Simulation summary

As2 Ga1 In1, lattice As atom given an initial recoil energy, CuAu-ordered ZB, first shell 2 Ga and 2 In, 144 atoms per supercell, 0 K, recoil direction roughly 3° from [11̄1̄], 66° off the closest bond, b = 2.3 Å from the As atom 3.7 Å downstream, single run, ER = 10.9 eV
functional: RPBE on r2SCAN geometries
remark: not checked against measurements
total formation energy of the relaxed residual defects: 5.08 eV